First-principles data

When CsCl-type AlIr (constrained to the AlCu lattice) is calculated with DFT-LDA, the mean Fermi velocity is 5.187 10⁵ m/s.
We ran DFT (PBE) on L12 AuPd3 (Pm-3m) (remark: doubtful) and found that its mean Fermi velocity is 2.461 10⁵ m/s.
When AuIn3 (C2/m) (-2.25% isotropic strain within the (001) plane) is calculated with DFT-LDA (remark: doubtful), the mean Fermi velocity is 9.729 10⁵ m/s.
When Mg2CdPb (F-43m) is calculated with PBE+D3(BJ) (remark: doubtful), the mean Fermi velocity is 8.583 10⁵ m/s.
When hcp Ir (-1% isotropic strain within the (0001) plane) is calculated with DFT-LDA (remark: doubtful), the mean Fermi velocity is 5.828 10⁵ m/s.
When AgMo (Pm-3m) is calculated with DFT-LDA (remark: doubtful), the mean Fermi velocity is 4.170 10⁵ m/s.
When AgAlTe2 (P-3m1) (+3% equibiaxial strain in (0001), other strain components zero) is calculated with DFT (PBEsol), the mean Fermi velocity is 3.991 10⁵ m/s, the energy relative to the unstrained cell is 16.73 meV/atom and the mean in-plane stress, positive in tension is 3.520 GPa.
We ran DFT-LDA on MoN2Zr (P-6m2) (+2% isotropic strain within the (10-10) plane) (remark: doubtful) and found that its mean Fermi velocity is 2.473 10⁵ m/s.
When Ti (P6/mmm) (pressure: 4 GPa) is calculated with rev-vdW-DF2, the mean Fermi velocity is 2.386 10⁵ m/s.
When Mn2SeTe (P3m1) (constrained to the Zn2SeTe lattice) is calculated with DFT (PBE), the mean Fermi velocity is 1.713 10⁵ m/s and the largest spin moment on one atom is 4.162 μB.
We ran DFT (PBE) on CoAl (R-3m) (on the lattice of AgAl) (remark: doubtful) and found that its mean Fermi velocity is 2.432 10⁵ m/s.
We ran DFT (r2SCAN) on delta′-NNb (P63/mmc) (remark: doubtful) and found that its mean Fermi velocity is 4.578 10⁵ m/s.
We ran DFT (PBE) on L12 Ni3Pt (Pm-3m) (remark: doubtful) and found that its mean Fermi velocity is 2.324 10⁵ m/s.
We ran LAK on AsClHg2 (P3m1) (remark: doubtful) and found that its mean Fermi velocity is 3.193 10⁵ m/s.
We ran LDA (VWN) on BrZr (R-3m) and found that its mean Fermi velocity is 1.976 10⁵ m/s.
We ran TPSS on BaSn (Cmcm) (remark: doubtful) and found that its mean Fermi velocity is 3.100 10⁵ m/s.
We ran DFT (PBE) on B11 AgTi (remark: doubtful) and found that its mean Fermi velocity is 2.596 10⁵ m/s.
We ran DFT (PBEsol) on C2SiTa (Pmm2) (remark: doubtful) and found that its mean Fermi velocity is 3.696 10⁵ m/s.
When HgNiZn2 (P4/mmm) is calculated with revTPSS (remark: doubtful), the mean Fermi velocity is 7.027 10⁵ m/s.
We ran DFT-LDA on L12 Fe3Pt (Pm-3m) (remark: doubtful) and found that its mean Fermi velocity is 2.747 10⁵ m/s.
We ran DFT (PBE) on Ag3Pt (Pm-3m) (+1.5% biaxial strain in the (001) plane) and found that its mean Fermi velocity is 8.605 10⁵ m/s.
We ran PBE+D3 on LaSn3 (Pm-3m) (constrained to the LaPb3 lattice) (remark: doubtful) and found that its mean Fermi velocity is 6.031 10⁵ m/s.
When Heusler Co2FeIn (+2% uniaxial strain parallel to [111]) is calculated with TPSS, the mean Fermi velocity is 5.717 10⁵ m/s and the largest spin moment on one atom is 2.804 μB.
We ran AM05 on L12 Cu3Ag (Pm-3m) (+1% biaxial strain in the (001) plane) (remark: doubtful) and found that its mean Fermi velocity is 8.769 10⁵ m/s.
When CuInSn (I4mm) is calculated with DFT (PBE) (remark: doubtful), the mean Fermi velocity is 10.30 10⁵ m/s.
When Ni3Pd (Cmmm) is calculated with WC, the mean Fermi velocity is 2.792 10⁵ m/s, the spin polarisation near the Fermi level is -66.37 % and the largest spin moment on one atom is 0.706 μB.
We ran WC on L11 CuNi (+2% equibiaxial strain in (0001), other strain components zero) and found that its mean Fermi velocity is 3.306 10⁵ m/s and its largest spin moment on one atom is 0.000 μB.
We ran LAK on AlW3 (Fm-3m) (remark: doubtful) and found that its mean Fermi velocity is 4.440 10⁵ m/s.
When CdCoO2 (R-3m) (constrained to the CoNiO2 lattice) is calculated with DFT (PBE), the mean Fermi velocity is 1.180 10⁵ m/s, the spin polarisation near the Fermi level is -71.89 % and the largest spin moment on one atom is 2.472 μB.
We ran DFT-LDA on WC-type NW and found that its mean Fermi velocity is 7.214 10⁵ m/s.
We ran DFT (PBE) on Nb3Sn (Pm-3m) (-1.5% equibiaxial strain in (111), other strain components zero) (remark: doubtful) and found that its mean Fermi velocity is 3.073 10⁵ m/s.
When Cd2SSe (R-3m) (constrained to the Sn2SSe lattice) is calculated with DFT (PBEsol), the mean Fermi velocity is 3.252 10⁵ m/s.